First-principles data

orthorhombic PdCu5Sn2 in Pmm2, #25
functional: GGA-PBE
energy of formation: -0.1 eV/atom

beta-Sn3N4 in P6_3/m, #176
functional: GGA-PBEsol
energy of formation: 0.2 eV/atom

tetragonal NdY2O4Cl in P4/mmm, #123
functional: SevenNet-0 (machine-learned potential)
energy of formation: -3.2 eV/atom

cubic Li2NdIn in Fm-3m, #225
functional: PET-OMat-S (machine-learned potential)
remark: not the ground state
energy of formation: -0.3 eV/atom

orthorhombic Ba3SrTi2O8 in Amm2, #38
functional: r2SCAN meta-GGA
energy of formation: -3.3 eV/atom

orthorhombic As2Se5 in Fdd2, #43
functional: PET-OMAD-S (machine-learned potential)
energy of formation: 0.0 eV/atom

trigonal BAlAsBi in P3m1, #156
functional: SevenNet-l3i5 (machine-learned potential)
energy of formation: 0.3 eV/atom

trigonal ScAlN2 in P3m1, #156
functional: GGA-PBE
remark: doubtful: it includes the strain energy of another functional's geometry
energy of formation: -1.4 eV/atom

cubic Pb2HfNbO6 in Fm-3m, #225
functional: GGA-PBEsol
energy of formation: -2.3 eV/atom

4H-SiC in P6_3mc, #186, initialized in form 1 of P63mc
functional: r2SCAN meta-GGA
remark: doubtful: it includes the strain energy of another functional's geometry
energy of formation: -0.4 eV/atom
measured: formation enthalpy -66.6 kJ/mol (4H)

hexagonal Pd4Bi3Sb in P-6m2, #187
functional: MACE-MPA-0 (machine-learned potential)
energy of formation: -0.4 eV/atom

tetragonal NdMn4Co8 in I4/mmm, #139
functional: GGA-PBE
energy of formation: 0.1 eV/atom

Zr2MoN3 in P-3m1
functional: SevenNet-0 (machine-learned potential)
energy of formation: -1.2 eV/atom

Ca5HfMn4O15 in R-3m
functional: PBE+U
energy of formation: -2.7 eV/atom

cubic CdNi2O4 in Fd-3m, #227
functional: BLYP
remark: doubtful: it includes the strain energy of another functional's geometry
energy of formation: -1.0 eV/atom

monoclinic Zr3CN2 in C2/m, #12, ordered C2/m structure with 50% unlike-atom pairs
functional: SevenNet-l3i5 (machine-learned potential)
energy of formation: -1.5 eV/atom

cubic In2O3
functional: SCAN
remark: doubtful: it includes the strain energy of another functional's geometry
energy of formation: -1.9 eV/atom
measured: formation enthalpy -925.79 kJ/mol (cubic, 298.15 K)

orthorhombic FeCoPtNi in Pmmm, #47
functional: GGA-PBEsol
energy of formation: -0.1 eV/atom

IrPtGeSi in Pm
functional: GGA-PBE
energy of formation: -0.6 eV/atom

4H-GaSe
functional: PET-OMAD-S (machine-learned potential)
remark: doubtful: it includes the strain energy of another functional's geometry
energy of formation: -0.6 eV/atom
measured: GaSe (phase not stated): formation enthalpy -161.2 kJ/mol

hexagonal Y3Ni7C2 in P6_3/mmc, #194
functional: GGA-PBE
energy of formation: -0.3 eV/atom

trigonal HfZr4S5Se5 in P3m1, #156
functional: GGA-PBE
remark: doubtful: it includes the strain energy of another functional's geometry
energy of formation: -1.5 eV/atom

orthorhombic Ir3AlPb2I2 in Imm2, #44
functional: DFT-LDA
energy of formation: 0.1 eV/atom

trigonal PtNi2Fe3 in P3m1, #156
functional: PET-OMat-S (machine-learned potential)
energy of formation: 0.0 eV/atom

Rb4PF in P-6m2
functional: RPBE
remark: doubtful: it includes the strain energy of another functional's geometry
energy of formation: -0.7 eV/atom

HfVO4 in Pmn21
functional: GGA-PBEsol
energy of formation: -3.0 eV/atom

orthorhombic TiVO4 in Cmmm, #65
functional: revTPSS
remark: doubtful: it includes the strain energy of another functional's geometry
energy of formation: -2.6 eV/atom

trigonal SnGeSi in P3m1, #156
functional: PET-MAD-S 1.6 (machine-learned potential)
energy of formation: 0.1 eV/atom

tetragonal PbCuO2 in P4/mmm, #123
functional: DFT-LDA
energy of formation: -0.9 eV/atom

HfMoSe4, 2D slab
functional: GGA-PBEsol
energy of formation: -0.8 eV/atom

CuZnS2 in P-4m2
functional: r2SCAN meta-GGA
remark: doubtful: it includes the strain energy of another functional's geometry
energy of formation: -0.6 eV/atom

orthorhombic Pb3Zr2TiO9 in Amm2, #38
functional: SevenNet-l3i5 (machine-learned potential)
energy of formation: -2.4 eV/atom